ordered Hg0.6Zn0.4Se0.2Te0.8 (space group Imm2, no. 44), neutral antisite Se on the Te sublattice (site 4 of 4), 30-atom cell, chemical potentials of the pure elements by r2SCAN => E_form -0.25 eV
Ta2NbN3 (tantalum niobium nitride) (space group P6_3/mmc, no. 194), neutral B interstitial, 48-atom cell, chemical potentials of the pure elements by vdW-DF-cx (remark: doubtful: it includes the strain energy of another functional's geometry) => E_form 3.06 eV
HfTiSnS6 (hafnium titanium tin sulfide), neutral vacant Ti site in a sheet, 36-atom cell, chemical potentials of the pure elements by PBEsol => E_form 5.86 eV
Zr5Ge3 (space group Fmmm), neutral H interstitial, 32-atom cell, Ge-rich by HSE06 (remark: doubtful: it includes the strain energy of another functional's geometry) => E_form -1.22 eV
intermetallic La3Zn2Sn2 (space group Immm, no. 71), neutral vacant Sn site, 35-atom cell, chemical potentials of the pure elements by HSE06 (remark: doubtful: it includes the strain energy of another functional's geometry) => E_form 3.25 eV
ordered BaIn3.5Al0.5 (space group P-4m2, no. 115), neutral antisite In on the Al sublattice, 40-atom cell, chemical potentials of the pure elements by r2SCAN+D3(BJ) => E_form -0.48 eV
PtGaSi (platinum gallium silicide) (space group F-43m, no. 216), neutral antisite Si on the Ga sublattice, 48-atom cell, chemical potentials of the pure elements by MS-PBEl (remark: doubtful: it includes the strain energy of another functional's geometry) => E_form 0.10 eV
CrCoB (space group Fmmm), neutral Co-on-Cr antisite, 36-atom cell, from the pure elements by r2SCAN (remark: doubtful) => E_form -0.88 eV
CuIn2Sn2 (space group C2/c), neutral Cu vacancy, 30-atom cell, from the pure elements by PBEsol => E_form 0.40 eV
intermetallic MoCo2Ni (space group I4/mmm, no. 139), neutral vacant Ni site, 32-atom cell, chemical potentials of the pure elements by PBEsol (remark: doubtful: the cells may differ in a second way, such as a distortion that only some of them made, so their differences needn't come from the stated change) => E_form 1.92 eV
Ga7P4AsSb2 (space group Cm, no. 8), neutral vacant Ga site (site 3 of 7), 28-atom cell, chemical potentials of the pure elements by r2SCAN+SOC (remark: doubtful: it includes the strain energy of another functional's geometry) => E_form 3.26 eV
Y4AsPSe2 (space group P2/m, no. 10), neutral antisite Se on the As sublattice, 32-atom cell, chemical potentials of the pure elements by HSE06 (remark: doubtful: it includes the strain energy of another functional's geometry) => E_form -0.24 eV